First-principles data

compound	case	theory	remark	result
ZB AlN containing 12.5% indium and 12.5% yttrium (cation basis)	stress-free, one quasi-random Al36In6Y6N48 cell	GGA-PBEsol	not checked against measurements	a 4.553 Å
perovskite cell of 8 BaTiO3 units with co-substitution of 2 Ba by Na and 2 Ti by Ta	one quasi-random cell, stress-free, space group Cm, pseudocubic axes a ≤ b ≤ c	GGA-PBEsol	not checked against measurements	lattice constant a 3.971 Å; b lattice parameter 3.971 Å; unit cell parameter c 4.011 Å; formula unit volume V_fu 63.25 Å³; avg. ∠M–X–M (X = anion linking MX₆ octahedra) 173.4 degrees; max. cell-angle deviation from 90° 0.2 degrees
layered hexagonal (held flat) AlN with Zn on 16.7% of the cation sites and Hf on 16.7% of the cation sites	clamped to the wurtzite phase's (0001) plane at -1% biaxial strain, one quasi-random Al32Zn8Hf8N48 cell	LDA	not checked against measurements	a 3.161 Å; c lattice parameter 4.616 Å
Al0.67Sc0.33N:Ca,Si (2.08 and 2.08 cat%, respectively), layered hexagonal structure with the layers fixed flat	stress-free, one quasi-random Al30Sc16SiCaN48 cell	GGA-PBEsol	not checked against measurements	a 3.449 Å; c lattice parameter 4.268 Å
rock salt GaN with Be on 16.7% of the cation sites and Si on 16.7% of the cation sites	stress-free, one quasi-random Ga32Be8Si8N48 cell	r²SCAN	not checked against measurements	a 4.158 Å
ZB GaN containing 4.17% beryllium and 4.17% hafnium (cation basis)	stress-free, one quasi-random Ga44Be2Hf2N48 cell	r2SCAN+rVV10	not checked against measurements	a 4.489 Å
rock-salt AlN co-doped with 16.7 at.% Mg and 16.7 at.% Ge (cation basis)	stress-free, one quasi-random Al32Mg8Ge8N48 cell	GGA-PBEsol	not checked against measurements	a 4.109 Å
Al-doped rutile TiO2 with 2 Al replacing Ti and 1 O vacancy per 8 formula units	lowest arrangement found, (110) film clamped to the lattice of SnO2, space group P1, the ideal rutile cell's axes a ≤ b	LDA	not checked against measurements; the film keeps a shear from its dopants' order	lattice constant a 4.444 Å; b lattice parameter 4.552 Å; unit cell parameter c 3.192 Å
perovskite cell of 8 SrZrO3 units with co-substitution of 1 Zr by Nb and 1 O by N	lowest arrangement found, stress-free, space group P1, pseudocubic axes a ≤ b ≤ c	r2SCAN+rVV10	not checked against measurements	lattice constant a 4.079 Å; b lattice parameter 4.086 Å; unit cell parameter c 4.115 Å; formula unit volume V_fu 68.58 Å³; avg. ∠M–X–M (X = anion linking MX₆ octahedra) 156.5 degrees; max. cell-angle deviation from 90° 0.3 degrees
AlN:Mg,Zr (16.7 and 16.7 cat%, respectively), layered hexagonal structure with the layers fixed flat	clamped to the wurtzite phase's (0001) plane at +1% biaxial strain, one quasi-random Al32Mg8Zr8N48 cell	r²SCAN	not checked against measurements	a 3.279 Å; c lattice parameter 4.506 Å
rock salt GaN with Mg on 18.8% of the cation sites and compensating vacancies on 6.25% of the N sites	stress-free, one quasi-random Ga39Mg9N45 cell	LDA	not checked against measurements	a 4.228 Å
anatase TiO2:B,H (1 B replacing Ti, 1 interstitial H, 16-formula-unit cell)	lowest arrangement found, stress-free, space group P1, the ideal anatase cell's axes a ≤ b	r2SCAN+rVV10	not checked against measurements	lattice constant a 3.768 Å; b lattice parameter 3.780 Å; unit cell parameter c 9.515 Å; formula unit volume V_fu 33.88 Å³; max. cell-angle deviation from 90° 0.8 degrees